Simulation summary

MgNbNi2 [P4/mmm] by r2SCAN-L (remark: doubtful) => DOS within ~0.2 eV of EF 0.631 states/eV per atom, mean carrier speed at the Fermi energy 3.677 10⁵ m/s
Ge1 Si5 Sn2 [Pm, no. 6] by DFT-HSE06 => theoretical bandgap 0.43 eV
Al1 Ba1 Mg1 Sn2 [I-4m2, no. 119], +2.25% shear deformation between [001] and [100] by PET-MAD-S 1.6 (machine-learned potential) => softest optical mode frequency at q = 0 (negative if unstable) 47.18 1/cm
Fe1 In2 Ru1 Sc2 [Amm2, no. 38], ε_[100] = +2.4%, uniaxial by DFT-HSE06 => lattice parameter along the a axis 4.779 Å, b 4.672 Å, c-axis length 9.601 Å, ρ 7.382 g/cm³, nearest-neighbor distance averaged over all atoms 2.732 Å, shortest Ru–X distance (X in the first shell) 2.700 Å
Ca1 I1 In1 O2 [C2/m, no. 12] by MACE-MPA-0 (machine-learned potential) => formation enthalpy -2.03 eV per atom
Ge1 O8 Si2 Sn1 [Immm, no. 71] by DFT-r2SCAN => directionally averaged hole effective mass (harmonic mean) 1.336 m0, isotropic shear modulus μ (Hill approximation) 153.8 GPa, VRH-averaged elastic modulus E 387.1 GPa, Poisson's ratio (Voigt–Reuss–Hill average) 0.259, polycrystalline longitudinal sound velocity 9.164 km/s
KTlS2 [I4/mcm] by MS-B86bl => formation enthalpy -0.59 eV per atom
S1 Se1 Zn2 [R3m, no. 160] by DFT-PBEsol => formation enthalpy -0.36 eV per atom